Simulation summary

IrTi₈Si₂ (space group C2/m) by r²SCAN => calculated fundamental gap including spin–orbit effects 0.00 eV
Ni₅TiGe (space group P4/mmm) by r²SCAN => ρλ along the worst axis 34.4 ×10⁻¹⁶ Ω m²